wurtzite AlN with Zn on 25% of the cation sites and Ta on 12.5% of the cation sites, stress-free, one quasi-random Al30Zn12Ta6N48 cell, uniform polarization reversal through the layered hexagonal structure by r2SCAN+rVV10 → volume per cation at the transition state 21.17 Å³, c/a ratio at the saddle point 1.294, calculated E_gap (at the transition state) 1.03 eV
polar orthorhombic (Pca21) Hf0.5Zr0.5O2 with Gd on 6.25% of the cation sites, Sc on 6.25% of the cation sites and compensating vacancies on 3.12% of the O sites, stress-free, one quasi-random Hf14Zr14Gd2Sc2O62 cell, uniform polarization reversal with the polar and spacer layers swapping roles by r2SCAN+rVV10 (remark: the polar phase is strongly distorted; 4f levels left out) → volume per cation at the transition state 33.96 Å³, calculated E_gap (at the transition state) 4.26 eV